Computed values

Calculations on indium antimonate (InSbO₄) (P2/c, monoclinic) with r2SCAN+rVV10 yield a volume per atom of 12.0 Å^3/atom.

With DFT (PBE), we obtain for Li₃SrAlS₄ (I222, orthorhombic) a volume per atom of 20.3 Å^3/atom.

With r2SCAN+U, we obtain for LaBiNiO₆ (P312, trigonal) a volume per atom of 13.6 Å^3/atom.

With r2SCAN meta-GGA, we obtain for Lu₃CoGa₅ (P6̄2m, hexagonal) a volume per atom of 17.9 Å^3/atom.